Calculated properties

- tetragonal HfPd<sub>2</sub>In intermetallic [P4/mmm, no. 123], +1.5% axial strain in the [100] direction: r2SCAN meta-GGA minimum optical phonon frequency ω<sub>min</sub> at the Γ point (imaginary modes negative) 82.33 cm^-1
- C10H24Cu2N4O8 [P-1], at 1 GPa: rVV10 (remark: not the ground state; doubtful: the run may have ended in a false, metastable or unconverged electronic or spin state) minimum optical phonon frequency ω<sub>min</sub> at the Γ point (imaginary modes negative) -1874 cm^-1